Na2LuF6 in P1 by r2SCAN → mean atoms-in-molecules (AIM) charge on Na 0.91 e, mean atoms-in-molecules (AIM) charge on Lu 2.37 e, mean atoms-in-molecules (AIM) charge on F -0.70 e
ScWB₃ in Cmcm by r2SCAN → mean atoms-in-molecules (AIM) charge on Sc 1.56 e, mean atoms-in-molecules (AIM) charge on W 0.78 e, mean atoms-in-molecules (AIM) charge on B -0.78 e
Sc₂I₂Cl in C2/m by r2SCAN+rVV10 → mean atoms-in-molecules (AIM) charge on Sc 1.07 e, mean atoms-in-molecules (AIM) charge on I -0.67 e, mean atoms-in-molecules (AIM) charge on Cl -0.80 e
FeCo₆Zn in P6̄m2 by r2SCAN → mean atoms-in-molecules (AIM) charge on Fe 0.27 e, mean atoms-in-molecules (AIM) charge on Co -0.05 e, mean atoms-in-molecules (AIM) charge on Zn 0.06 e
BiMn₂O₂(PO₄) in Pnma by r2SCAN+U → mean atoms-in-molecules (AIM) charge on Bi 1.91 e, mean atoms-in-molecules (AIM) charge on Mn 1.57 e, mean atoms-in-molecules (AIM) charge on P 3.87 e, mean atoms-in-molecules (AIM) charge on O -1.49 e
LaPt₂Al in P6₃/mmc by r2SCAN → mean atoms-in-molecules (AIM) charge on La 1.65 e, mean atoms-in-molecules (AIM) charge on Pt -1.76 e, mean atoms-in-molecules (AIM) charge on Al 1.87 e
Na3PtRh3O8 in R-3m by r2SCAN → mean atoms-in-molecules (AIM) charge on Na 0.88 e, mean atoms-in-molecules (AIM) charge on Pt 1.46 e, mean atoms-in-molecules (AIM) charge on Rh 1.32 e, mean atoms-in-molecules (AIM) charge on O -1.01 e
BaMg6Si2 in P4/mmm by r2SCAN → mean atoms-in-molecules (AIM) charge on Ba 1.17 e, mean atoms-in-molecules (AIM) charge on Mg 0.56 e, mean atoms-in-molecules (AIM) charge on Si -2.27 e
FeNi₄Pt₇ in P1̄ by r2SCAN → mean atoms-in-molecules (AIM) charge on Fe 0.94 e, mean atoms-in-molecules (AIM) charge on Ni 0.40 e, mean atoms-in-molecules (AIM) charge on Pt -0.36 e
Rb₃Mg₂USe₆ in C2/m by r2SCAN+rVV10 → mean atoms-in-molecules (AIM) charge on Rb 0.78 e, mean atoms-in-molecules (AIM) charge on Mg 1.69 e, mean atoms-in-molecules (AIM) charge on U 2.05 e, mean atoms-in-molecules (AIM) charge on Se -1.30 e
Mn(SO2)2(AsF6)2 in Fdd2 by r2SCAN+U → mean atoms-in-molecules (AIM) charge on Mn 1.71 e, mean atoms-in-molecules (AIM) charge on As 3.27 e, mean atoms-in-molecules (AIM) charge on S 2.54 e, mean atoms-in-molecules (AIM) charge on O -1.24 e, mean atoms-in-molecules (AIM) charge on F -0.70 e
Sn4Bi in R-3m by r2SCAN+rVV10 → mean atoms-in-molecules (AIM) charge on Sn 0.01 e, mean atoms-in-molecules (AIM) charge on Bi -0.03 e
PbY₂I₂ in R3̄m by r2SCAN+rVV10 → mean atoms-in-molecules (AIM) charge on Pb -2.03 e, mean atoms-in-molecules (AIM) charge on Y 1.75 e, mean atoms-in-molecules (AIM) charge on I -0.74 e
ilmenite-type MnGeO₃ by r2SCAN+U → mean atoms-in-molecules (AIM) charge on Mn 1.54 e, mean atoms-in-molecules (AIM) charge on Ge 2.51 e, mean atoms-in-molecules (AIM) charge on O -1.35 e
NiCuSb₂ in P3̄m1 by r2SCAN → mean atoms-in-molecules (AIM) charge on Ni -0.25 e, mean atoms-in-molecules (AIM) charge on Cu 0.03 e, mean atoms-in-molecules (AIM) charge on Sb 0.11 e
Ti5Bi2 in C2/m by r2SCAN → mean atoms-in-molecules (AIM) charge on Ti 0.53 e, mean atoms-in-molecules (AIM) charge on Bi -1.34 e